tetragonal Mn2ScB2 (I4/mmm, No. 139) (double counting: fixed, kelvin: 600) was studied in r2SCAN+DMFT at 600 K with a fixed double counting, where its DMFT magnetic-ion character of the band-edge states (lesser of the two edge values, 0 if there is no gap or a broad band defines it) equals 0.00 %.

InTi3C2 MAX phase was studied in DFT-PBEsol, where its bulk modulus B equals 163 GPa.

Within r2SCAN+rVV10, orthorhombic C4O2N10 (P2_12_12_1, No. 19) is found to have a bulk modulus B of 15 GPa.

Within r2SCAN+rVV10, tetragonal Sn4PdLi(114) surface (I4/mcm, No. 140) is found to have an E_surf of 0.59 J m⁻².

Titanium at the vanadium position (Ti_V) in orthorhombic V2Bi24O41 (P222, No. 16) was studied in r2SCAN, against HSE06's band edges, where its donor CTL below the CB minimum equals 2.11 eV, its acceptor level position above Ev equals 0.69 eV, its deepest defect level measured from the nearest band edge equals 0.69 eV, its photon energy ħω_max at the maximum of the defect emission band equals 1.36 eV and its classical capture barrier equals 0.55 eV.

Within DFT (r2SCAN), monoclinic AlMg11Ca (C2/m, No. 12) is found to have a mass per unit volume of 1.81 g/cc, a decomposition energy ΔEd (compound minus competing phases) of 29 meV per atom, an atomisation energy per atom of 1.91 eV/atom and a DOS at the Fermi level of 0.39 per eV per atom.

Within a hydrogen-like model (on r2SCAN+rVV10's band mass), Zn on In's site in CdInPS (R3m) (remark: a hydrogen-like estimate) is found to have an acceptor level position above Ev of 0.06 eV and a deepest defect level measured from the nearest band edge of 0.06 eV.

Within DFT (r2SCAN), orthorhombic V3Ta2Si3 (Ibam, No. 72) is found to have a bulk modulus B of 214 GPa.

trigonal BaLi2Te2 (P-3m1, No. 164) was studied in an estimate of Ce³⁺'s light (r2SCAN+U ΔSCF and a learned potential's force constants, scaled to measurement), where its estimated Eem (Ce³⁺, 5d→4f) equals 2.71 eV.

Within DFT (LDA), AlTa3C2 MAX phase is found to have a ΔEf of -0.65 eV/atom.

Within a hydrogen-like model (on r2SCAN's band mass), boron at the silicon position (BSi) in tetragonal HgCuAgSiSe4 (I-4, No. 82) (remark: a hydrogen-like estimate) is found to have an acceptor level position above Ev of 0.04 eV and a deepest defect level measured from the nearest band edge of 0.04 eV.

Within DFT (r2SCAN), triclinic RuHf16Zn15O48 (P1, No. 1) is found to have a shear modulus of 76 GPa and a Young's modulus of 201 GPa.

orthorhombic Ti6ZnN4 (Cmcm, No. 63) was studied in DFT (r2SCAN), where its shear modulus equals 128 GPa and its Young's modulus equals 320 GPa.

monoclinic In5Ni2Sc4 (P2/m, No. 10) was studied in DFT (r2SCAN), where its bulk modulus B equals 79 GPa.

rhombohedral Ba3SeO6(11-20) surface (R-3, No. 148) was studied in r2SCAN+rVV10, where its VBM depth below vacuum equals 5.31 eV.

Within DFT (r2SCAN), trigonal Nb4Ca5O15 (P-3c1, No. 165) is found to have a shear modulus of 68 GPa and a Young's modulus of 177 GPa.

Within r2SCAN+U, monoclinic W7Al8NiO32 (C2, No. 5) is found to have a bulk modulus B of 231 GPa.

monoclinic Ca2Rb2Si3O9 (Pc, No. 7) was studied in r2SCAN+rVV10, where its shear modulus equals 29 GPa and its Young's modulus equals 76 GPa.

Within DFT (r2SCAN), cubic SnGaCo2 (Fm-3m, No. 225) is found to have a ΔEf of 0.06 eV/atom.

marcasite-type RuAs2(110) surface (Pnnm, No. 58) was studied in DFT (r2SCAN), where its E_surf equals 1.59 J m⁻².

Within DFT (r2SCAN), orthorhombic OsMnDy (Cmcm, No. 63) is found to have a bulk modulus B of 133 GPa.

monoclinic Mo3Nb6Ti (C2/m, No. 12) was studied in DFT (r2SCAN), where its weighted surface energy γ̄ (Wulff shape) equals 2.50 J m⁻², its flatness of the crystal's equilibrium form equals 1.01, its elongation of the equilibrium crystal habit equals 1.01, its equilibrium morphology sphericity equals 0.95 and its formation energy of a 5 nm nanoparticle equals 0.274 eV/atom.

tetragonal SnGa2CdAs4 (I-42m, No. 121) was studied in r2SCAN+rVV10, where its bulk modulus B equals 65 GPa.

triclinic Ru9CoMn3(1-20) surface (P1, No. 1) was studied in DFT (r2SCAN), where its E_surf equals 2.45 J m⁻².